DFT results

Sr2Mo2O5N in Pmmm
functional: r2SCAN+U
V/N: 12.8 Å^3/atom

tetragonal Sr₂TiRh₄As₃ in P-4m2
functional: r2SCAN meta-GGA
absorptive part of the interband relative permittivity at 3 eV: 13
absorptive part of the interband relative permittivity at 5 eV: 6.9

AgGaCr2O8·2H2O in P-1
functional: r2SCAN meta-GGA
enthalpy of formation: -1.45 eV per atom

orthorhombic GePS in Pnna
functional: r2SCAN+rVV10
m_e* along b: 0.69 m_e
c-axis electron effective mass: 0.76 m_e
a-axis electron effective mass: 2.3 m_e